titanium manganese niobium oxide (TiMn2NbO8) in Cmmm, no. 65, on the lattice of TiV2NbO8 by DFT-PBEsol (remark: doubtful: differences from other cells or methods may come from unequal k-meshes, smearings or other settings) → maximum local spin moment 2.498 Bohr magnetons